Relaxed structures from a DFT study of these cases:
- a Si dangling bond (backed by two N and one O) with As in place of the Si near the interface of Si4O5N2 on Si(001)
- a Si dangling bond (backed by two N and one O) near the interface of Si4O5N2 on Si(001)

They can include metastable forms and reference structures, such as a clean host or a free molecule. Learned potentials proposed many of the starting structures, and made any amorphous part.

A periodic cell (AsH5N22O54Si153, charge -1, net moment 1 μB), relaxed in HSE06:
235
Lattice="11.5491 0 0 0 11.5491 0 -0.5436 -0.5228 28.8671" pbc="T T T"
O 10.922 7.284 0.16
O 0.392 11.35 0.328
O 3.303 11.317 0.332
Si 10.3 11.406 0.526
Si 9.317 3.827 0.578
O 5.147 6.024 0.611
Si 4.945 11.237 0.615
Si 2.216 3.554 0.65
Si 4.576 7.535 0.666
Si 5.207 3.282 0.829
Si 9.477 7.443 0.989
Si 2.276 7.587 1.034
Si 1.849 11.35 1.131
Si 9.567 1.783 1.831
O 5.544 8.07 1.861
Si 1.8 5.52 2.03
Si 9.554 9.568 1.974
Si 5.483 1.449 2.133
Si 5.467 5.235 2.05
Si 1.845 1.83 2.236
Si 9.377 5.516 2.226
Si 5.525 9.662 2.294
Si 1.817 9.423 2.392
Si 7.578 1.721 3.266
Si 11.359 1.863 3.42
Si 7.388 5.608 3.42
Si 11.401 5.561 3.429
Si 7.61 9.653 3.392
Si 3.644 5.563 3.518
Si 11.336 9.457 3.526
Si 3.7 1.726 3.636
Si 3.684 9.573 3.751
Si 7.484 3.653 4.735
Si 7.487 7.614 4.708
Si 7.57 -0.064 4.819
Si 11.347 7.499 4.819
Si 11.355 11.454 4.79
Si 3.689 3.689 4.923
Si 11.369 3.709 4.864
Si 3.687 7.519 4.883
Si 3.629 11.456 5.062
Si 9.393 7.542 6.138
Si 5.647 -0.113 6.226
Si 9.462 -0.098 6.191
Si 1.733 3.692 6.243
Si 5.633 3.682 6.221
Si 9.398 3.71 6.161
Si 1.722 7.544 6.196
Si 5.629 7.566 6.19
Si 1.653 -0.101 6.264
Si 9.396 5.64 7.539
Si 1.687 9.488 7.544
Si 9.424 9.491 7.51
Si 1.7 1.795 7.624
Si 5.608 1.778 7.598
Si 9.428 1.803 7.564
Si 1.726 5.639 7.584
Si 5.631 5.638 7.557
Si 5.6 9.493 7.557
Si 3.661 1.77 8.926
Si 7.517 1.776 8.946
Si 3.678 5.65 8.919
Si 11.327 5.65 8.925
Si 3.629 9.514 8.875
Si 7.519 9.507 8.915
Si 11.329 9.506 8.908
Si 11.326 1.798 8.955
Si 7.514 5.648 8.953
Si 3.638 -0.149 10.29
Si 7.499 -0.139 10.325
Si 11.333 -0.134 10.313
Si 3.66 3.697 10.265
Si 7.496 3.7 10.277
Si 11.327 3.715 10.288
Si 3.633 7.615 10.255
Si 7.507 7.602 10.285
Si 11.339 7.607 10.272
Si 1.725 3.671 11.612
Si 5.576 3.709 11.632
Si 9.399 3.682 11.632
Si 1.712 7.581 11.646
Si 9.432 7.634 11.64
Si 5.555 7.685 11.61
Si 1.726 -0.138 11.672
Si 5.545 -0.135 11.673
Si 9.419 -0.126 11.7
Si 5.506 5.721 12.845
Si 1.688 5.594 12.93
Si 9.426 5.651 12.868
Si 5.54 1.789 13.027
Si 1.717 1.784 13.052
Si 9.408 1.8 13.068
Si 1.749 9.499 13.053
Si 5.594 9.545 13.118
Si 9.406 9.521 13.091
Si 7.46 5.844 14.08
Si 3.622 5.668 14.247
Si -0.256 5.465 14.256
Si -0.208 1.733 14.437
Si 7.448 1.785 14.406
Si 3.642 1.858 14.438
Si -0.189 9.441 14.402
Si 3.653 9.511 14.479
Si 7.523 9.637 14.552
Si 7.283 3.931 15.318
Si -0.206 7.388 15.542
Si 3.592 7.491 15.727
Si 7.445 7.577 15.685
Si -0.212 -0.211 15.807
Si 3.698 -0.062 15.801
Si -0.292 3.632 15.832
Si 3.597 3.858 15.754
Si 7.598 0.029 16.062
Si 9.045 3.886 16.756
Si 5.592 4.567 16.843
Si 9.432 7.078 16.834
Si 1.618 6.902 16.918
Si 5.537 6.966 16.934
Si 1.718 0.206 17.025
H 1.689 1.705 17.011
Si 1.677 4.396 17.066
Si 5.547 0.039 17.298
N 9.35 5.421 17.428
Si 9.661 -0.041 17.492
O 8.258 2.775 17.754
O 1.387 7.865 18.228
O 5.338 10.217 18.197
N 5.605 1.421 18.408
O 6.027 4.022 18.367
N 9.814 7.611 18.44
O 9.479 10.207 18.434
O 10.216 1.115 18.549
O 1.984 3.713 18.536
O 5.531 7.509 18.452
Si 6.872 2.652 18.61
Si 9.786 5.97 18.991
Si 1.825 -0.031 19.367
O -0.245 5.507 19.399
Si 9.352 8.904 19.41
Si 4.419 9.963 19.532
N 3.539 -0.074 19.608
O 3.369 8.741 19.586
As 6.858 6.951 19.737
Si 1.788 8.408 19.692
Si 4.523 1.342 19.784
N 1.032 1.513 19.946
N 7.745 8.654 19.921
Si 10.856 1.338 20.045
Si 1.926 3.059 20.026
O 7.392 2.306 20.093
N 1.143 10.021 20.051
N 8.698 5.689 20.175
N 3.479 2.535 20.575
O 1.385 7.152 20.711
O 7.541 -0.326 20.806
Si 0.502 5.727 20.817
O 10.321 9.056 20.768
O 5.392 9.725 20.797
O 10.595 0.022 20.933
O 10.137 2.508 20.91
O 1.385 4.319 20.981
Si 6.999 9.704 21.021
Si 7.044 1.166 21.216
Si -0.139 10.207 21.182
N 5.362 1.165 21.325
Si 9.098 5.571 21.755
H 2.891 0.534 22.087
Si 3.881 1.613 22.063
N 10.838 5.843 22.064
Si 9.264 2.634 22.296
O 7.989 1.631 22.441
O 8.697 4.125 22.397
O 7.319 9.209 22.549
O 8.142 6.627 22.567
O 0.512 10.381 22.682
Si 7.255 7.76 23.266
O 5.662 7.383 23.353
O 3.972 2.032 23.642
O 10.207 2.314 23.562
H 1.438 4.89 23.71
Si 11.017 6.155 23.732
O 10.824 7.742 24.076
Si 1.027 10.869 24.165
H 7.123 4.38 24.325
O 3.25 8.04 24.345
O 2.534 -0.075 24.356
N 0.906 5.46 24.352
O 9.719 5.537 24.503
O 0.093 0.509 24.72
Si 4.741 7.476 24.675
Si 3.602 1.028 24.903
N 7.846 7.732 24.892
Si 10.511 1.621 24.973
N 0.916 9.454 25.122
N 7.158 4.931 25.172
Si 8.421 6.085 25.298
Si 10.939 8.736 25.349
O 4.926 0.251 25.423
O 4.646 5.995 25.369
Si 2.229 8.47 25.549
O 9.813 9.884 25.478
O 9.233 0.889 25.647
N 5.395 8.592 25.815
O 10.993 2.769 25.994
Si 1.383 5.541 25.995
Si 7.076 8.809 26.006
N 7.285 10.534 26.026
O 3.067 1.946 26.126
Si 5.78 5.121 26.162
O 1.861 7.061 26.266
Si 8.913 10.984 26.271
O 2.511 4.463 26.422
O 2.99 9.363 26.649
Si 5.941 -0.103 26.652
O 10.931 7.892 26.724
N 5.131 3.656 26.799
N 8.894 6.16 26.933
Si 3.436 3.274 27.013
N 0.028 5.241 27.023
Si 4.479 9.077 27.169
O 6.486 1.272 27.315
Si -0.383 3.604 27.354
O 6.324 6.003 27.425
Si 10.48 6.499 27.423
O 7.464 8.366 27.529
Si 6.096 2.731 27.932
Si 7.649 6.788 27.927
N 5.11 10.518 27.883
O 9.212 10.981 27.87
O 0.736 2.823 28.208
O 4.392 7.883 28.238
O 9.914 3.592 28.347
O 7.455 3.403 28.487
H 1.209 7.306 28.549
N 3.21 2.977 28.729

A periodic cell (AsH5N22O54Si153, charge -2), relaxed in HSE06:
235
Lattice="11.5491 0 0 0 11.5491 0 -0.5436 -0.5228 28.8671" pbc="T T T"
O 10.912 7.283 0.161
O 0.401 11.344 0.288
O 3.296 11.315 0.315
Si 10.312 11.416 0.527
Si 9.298 3.824 0.575
O 5.15 6.028 0.602
Si 4.934 11.251 0.636
Si 2.201 3.566 0.671
Si 4.569 7.534 0.667
Si 5.184 3.29 0.839
Si 9.474 7.447 1.014
Si 2.275 7.58 1.044
Si 1.844 11.349 1.123
Si 9.564 1.781 1.824
O 5.57 8.086 1.821
Si 5.468 5.238 2.049
Si 1.794 5.518 2.044
Si 9.556 9.581 1.974
Si 5.48 1.456 2.132
Si 1.84 1.827 2.231
Si 9.377 5.506 2.225
Si 5.537 9.667 2.293
Si 1.816 9.426 2.389
Si 7.581 1.722 3.254
Si 11.358 1.855 3.414
Si 7.389 5.602 3.42
Si 11.397 5.558 3.433
Si 7.619 9.651 3.394
Si 3.649 5.56 3.518
Si 11.338 9.452 3.528
Si 3.697 1.726 3.631
Si 3.691 9.565 3.742
Si 7.482 3.646 4.739
Si 7.5 7.608 4.714
Si 7.585 -0.063 4.819
Si 11.348 7.495 4.827
Si 11.364 11.447 4.793
Si 3.694 3.685 4.923
Si 11.37 3.701 4.863
Si 3.692 7.515 4.887
Si 3.645 11.448 5.054
Si 9.402 7.532 6.149
Si 9.475 -0.107 6.197
Si 1.738 3.687 6.239
Si 5.637 3.68 6.225
Si 9.403 3.7 6.162
Si 1.729 7.536 6.197
Si 5.639 7.559 6.19
Si 5.66 11.429 6.224
Si 1.67 11.431 6.258
Si 9.415 5.627 7.539
Si 1.707 9.474 7.541
Si 9.438 9.48 7.509
Si 1.718 1.783 7.609
Si 5.618 1.771 7.593
Si 9.446 1.796 7.566
Si 1.735 5.628 7.578
Si 5.634 5.63 7.553
Si 5.613 9.487 7.552
Si 3.671 1.757 8.922
Si 7.53 1.763 8.941
Si 3.687 5.641 8.922
Si 7.526 5.636 8.946
Si 11.347 5.633 8.928
Si 3.646 9.498 8.88
Si 7.534 9.498 8.911
Si 11.35 9.492 8.905
Si 11.355 1.782 8.953
Si -0.188 -0.152 10.313
Si 3.649 -0.162 10.29
Si 7.514 -0.154 10.322
Si -0.178 3.698 10.294
Si 3.674 3.682 10.262
Si 7.513 3.687 10.272
Si -0.183 7.592 10.272
Si 3.65 7.599 10.265
Si 7.524 7.589 10.28
Si 9.43 3.649 11.61
Si 1.761 3.662 11.633
Si 5.589 3.69 11.62
Si 1.736 7.571 11.649
Si 9.455 7.621 11.623
Si 5.577 7.669 11.605
Si 1.748 -0.159 11.684
Si 5.556 -0.151 11.661
Si 9.446 -0.144 11.682
Si 9.477 5.624 12.828
Si 5.529 5.699 12.835
Si 5.55 1.768 13.012
Si 1.743 5.597 12.952
Si 1.735 1.764 13.062
Si 9.43 1.77 13.056
Si 1.786 9.474 13.07
Si 5.604 9.534 13.108
Si 9.435 9.506 13.074
Si 7.508 5.779 14.028
Si -0.223 5.455 14.248
Si 3.684 5.679 14.295
Si -0.199 1.724 14.446
Si 7.466 1.738 14.382
Si 3.666 1.825 14.437
Si -0.165 9.431 14.4
Si 3.693 9.473 14.518
Si 7.542 9.638 14.517
Si 7.316 3.873 15.286
Si -0.145 7.377 15.532
Si 7.514 7.55 15.568
Si 3.601 3.821 15.74
Si -0.209 -0.224 15.811
Si 3.72 -0.089 15.814
Si -0.277 3.635 15.831
Si 3.713 7.481 15.845
Si 7.605 -0.003 16.054
Si 9.053 3.876 16.747
Si 5.61 4.465 16.79
Si 9.459 7.093 16.766
Si 5.758 6.81 16.91
Si 1.676 6.885 16.91
Si 1.728 0.204 17.014
H 1.7 1.702 17.043
Si 1.69 4.391 17.047
Si 5.562 -0.018 17.309
N 9.269 5.442 17.422
Si 9.656 -0.031 17.476
O 8.285 2.78 17.789
O 1.392 7.847 18.228
O 5.351 10.151 18.236
O 6.021 3.976 18.348
N 5.63 1.368 18.436
N 9.748 7.651 18.409
O 1.964 3.731 18.545
O 6.243 7.071 18.469
O 9.438 10.25 18.474
O 10.216 1.117 18.552
Si 6.881 2.623 18.602
Si 9.679 6.033 18.944
Si 1.827 -0.034 19.346
Si 9.358 8.94 19.415
O 11.115 5.478 19.467
N 3.54 -0.08 19.629
O 3.411 8.693 19.592
Si 4.415 9.971 19.566
Si 1.804 8.389 19.679
Si 4.521 1.343 19.789
Si 10.853 1.326 20.041
N 1.027 1.506 19.95
Si 1.903 3.058 20.016
N 7.775 8.69 20.035
N 1.175 10.003 20.044
O 7.376 2.343 20.113
N 8.502 5.915 20.148
As 6.915 7.017 20.091
N 3.462 2.543 20.572
O 1.352 7.123 20.682
O 7.541 -0.274 20.846
Si 0.438 5.727 20.81
O 10.358 9.038 20.752
O 5.397 9.731 20.833
O 10.609 0.003 20.927
O 10.129 2.492 20.915
O 1.312 4.317 20.966
Si 7.001 9.773 21.091
Si 7.02 1.217 21.239
Si -0.109 10.195 21.171
N 5.343 1.181 21.345
Si 9.03 5.653 21.747
N 10.757 5.892 22.042
H 2.871 0.541 22.087
Si 3.853 1.626 22.068
Si 9.241 2.674 22.279
O 8.644 4.168 22.255
O 7.96 1.688 22.467
O 8.074 6.7 22.551
O 7.293 9.279 22.622
O 0.537 10.363 22.666
Si 7.215 7.822 23.327
O 5.631 7.428 23.367
O 3.938 2.05 23.642
O 10.153 2.425 23.579
H 1.268 4.762 23.723
Si 10.958 6.175 23.729
O 10.794 7.755 24.088
Si 1.004 10.886 24.154
H 7.087 4.375 24.349
N 0.85 5.464 24.317
O 3.226 8.077 24.34
O 2.504 -0.054 24.36
O 9.634 5.555 24.449
O 0.044 0.542 24.622
Si 4.708 7.509 24.696
Si 3.579 1.045 24.912
N 7.82 7.753 24.923
Si 10.483 1.656 24.956
N 0.881 9.482 25.121
N 7.113 4.957 25.172
Si 8.379 6.098 25.323
O 4.904 0.262 25.414
O 4.615 6.025 25.374
Si 10.909 8.758 25.362
Si 2.196 8.494 25.544
O 9.785 9.908 25.465
O 9.212 0.909 25.621
N 5.369 8.62 25.826
O 11.009 2.77 25.986
Si 1.344 5.543 25.971
Si 7.048 8.834 26.045
N 7.265 10.554 26.034
O 3.04 1.961 26.127
Si 5.742 5.143 26.178
O 1.808 7.071 26.213
Si 8.894 11.01 26.275
O 2.477 4.468 26.383
O 2.956 9.374 26.647
Si 5.913 -0.085 26.659
O 10.9 7.91 26.728
N 5.099 3.678 26.798
N 8.875 6.173 26.938
Si 3.405 3.293 27.021
N -0.004 5.249 27.001
Si 4.444 9.097 27.185
O 6.46 1.298 27.293
Si -0.399 3.608 27.358
O 6.309 6.035 27.418
Si 10.463 6.51 27.432
O 7.448 8.381 27.552
Si 6.067 2.748 27.944
N 5.086 10.534 27.882
O 9.216 11.006 27.859
Si 7.637 6.8 27.957
O 0.726 2.851 28.211
O 4.352 7.878 28.217
O 9.873 3.581 28.305
O 7.433 3.42 28.476
H 1.216 7.288 28.551
N 3.188 2.996 28.725
